First-principles data

[BEEF-vdW] ZrMnGe (space group I4/mmm), +2.25% uniaxial deformation along [001]: mean density of states in a window of roughly ±0.2 eV centred on EF = 0.730 states/eV per atom, spin polarization P close to the Fermi level = 0.32 %, largest atomic spin magnetic moment = 2.294 Bohr magnetons, E_strain = 4.680 meV atom⁻¹, longitudinal stress in uniaxial tension (+) or compression (−) = 4.015 GPa
[DFT (LDA)] Sr2Ni3Ag4 (space group Fmmm): mean density of states in a window of roughly ±0.2 eV centred on EF = 0.477 states/eV per atom
[DFT-r2SCAN] V5Te4 (space group I4/m), shear strain of +1.5% between the [001] and [110] directions (remark: doubtful: the cells may be in different spin or electronic states, so their differences needn't come from the stated change): mean density of states in a window of roughly ±0.2 eV centred on EF = 0.413 states/eV per atom, spin polarization P close to the Fermi level = -17.97 %, largest atomic spin magnetic moment = 1.674 Bohr magnetons
[LAK] Pt2Si3 (space group P6_3/mmc), (10-10) in-plane biaxial strain of +2%: mean density of states in a window of roughly ±0.2 eV centred on EF = 0.258 states/eV per atom
[DFT-PBEsol] Nb2AuC (space group P6_3/mmc), (11-20) in-plane biaxial strain of +2%: mean density of states in a window of roughly ±0.2 eV centred on EF = 0.516 states/eV per atom, E_strain = 11.93 meV atom⁻¹, mean in-plane stress σ∥ (positive = tensile) = 6.691 GPa
[WC] TaNi3 (space group Pm-3m), same cell size and shape as TaRh3: mean density of states in a window of roughly ±0.2 eV centred on EF = 2.272 states/eV per atom, average electron speed at the Fermi level = 1.073 10⁵ m/s, largest atomic spin magnetic moment = 0.000 Bohr magnetons
[SG4] Pd3Se4 (space group C2/m): mean density of states in a window of roughly ±0.2 eV centred on EF = 0.472 states/eV per atom
[DFT-PBEsol] Ta3NbRu3Co (space group Amm2), shear strain of +4.5% between the [100] and [001] directions (remark: doubtful: the average over energy may be far from the value at the Fermi level itself, and can even change the other way): mean density of states in a window of roughly ±0.2 eV centred on EF = 0.929 states/eV per atom
[DFT-r2SCAN] Ti4AlC2Te (space group P-6m2): mean density of states in a window of roughly ±0.2 eV centred on EF = 0.299 states/eV per atom
[r2SCAN+D3(BJ)] TiV3In2C2 (space group P3m1): mean density of states in a window of roughly ±0.2 eV centred on EF = 0.571 states/eV per atom
[r2SCAN+D3(BJ)] ReMoS2Se2 (space group R3m): mean density of states in a window of roughly ±0.2 eV centred on EF = 0.636 states/eV per atom
[DFT-r2SCAN] V3Mo3Si2 (space group R32), +1.8% shear strain between [1-100] and [0001]: mean density of states in a window of roughly ±0.2 eV centred on EF = 0.391 states/eV per atom, E_strain = 1.988 meV atom⁻¹, tangential stress = 2.614 GPa
[DFT-PBEsol] MnNbO3 (space group R-3): mean density of states in a window of roughly ±0.2 eV centred on EF = 0.281 states/eV per atom, spin polarization P close to the Fermi level = -80.40 %, largest atomic spin magnetic moment = 4.058 Bohr magnetons
[OFR2] La4CoAg2 (space group C2/m), at a pressure of 6 GPa: mean density of states in a window of roughly ±0.2 eV centred on EF = 0.930 states/eV per atom
[BEEF-vdW] W5Co (space group Cmmm): mean density of states in a window of roughly ±0.2 eV centred on EF = 0.814 states/eV per atom, spin polarization P close to the Fermi level = -29.30 %, largest atomic spin magnetic moment = 1.345 Bohr magnetons
[DFT-r2SCAN] Cd3SiO (space group Imma), on the lattice of Ca3SiO: mean density of states in a window of roughly ±0.2 eV centred on EF = 0.168 states/eV per atom
[DFT (LDA)] CoNiCu (space group P3m1), at 8 GPa: mean density of states in a window of roughly ±0.2 eV centred on EF = 0.994 states/eV per atom, average electron speed at the Fermi level = 3.111 10⁵ m/s, spin polarization P close to the Fermi level = -61.46 %, largest atomic spin magnetic moment = 1.426 Bohr magnetons, MAE (positive for easy axis) = 0.044 meV atom⁻¹, volumetric magnetocrystalline anisotropy Kmc (positive for easy axis, negative for easy plane) = 0.711 MJ/m³
[DFT (LDA)] ZrTe (space group P-6m2), +2.4% uniaxial deformation along [11-20]: mean density of states in a window of roughly ±0.2 eV centred on EF = 0.163 states/eV per atom, average electron speed at the Fermi level = 3.090 10⁵ m/s, E_strain = 3.971 meV atom⁻¹, longitudinal stress in uniaxial tension (+) or compression (−) = 2.272 GPa
[r2SCAN+rVV10] TiMn2Fe5 (space group I4/mmm) (remark: doubtful): mean density of states in a window of roughly ±0.2 eV centred on EF = 0.766 states/eV per atom, spin polarization P close to the Fermi level = -47.17 %, largest atomic spin magnetic moment = 3.602 Bohr magnetons
[vdW-DF-cx] TiAg8 (space group I4/mmm): mean density of states in a window of roughly ±0.2 eV centred on EF = 0.693 states/eV per atom, spin polarization P close to the Fermi level = 23.07 %, largest atomic spin magnetic moment = 0.880 Bohr magnetons
[DFT-PBEsol] CrCo4Ga3 (space group P4/mmm), at a pressure of 4 GPa: mean density of states in a window of roughly ±0.2 eV centred on EF = 0.659 states/eV per atom, spin polarization P close to the Fermi level = 62.14 %, largest atomic spin magnetic moment = 1.476 Bohr magnetons, MAE (positive for easy axis) = 0.033 meV atom⁻¹, volumetric magnetocrystalline anisotropy Kmc (positive for easy axis, negative for easy plane) = 0.469 MJ/m³, orbital moment of the most magnetic element = 0.003 Bohr magnetons
[r2SCAN+rVV10] WMoSi3C5 (space group R3m): mean density of states in a window of roughly ±0.2 eV centred on EF = 0.307 states/eV per atom
[r2SCAN-L] NiAl (space group P2_13): mean density of states in a window of roughly ±0.2 eV centred on EF = 0.357 states/eV per atom
[DFT (LDA)] Cr2B (space group I4/mcm): mean density of states in a window of roughly ±0.2 eV centred on EF = 0.891 states/eV per atom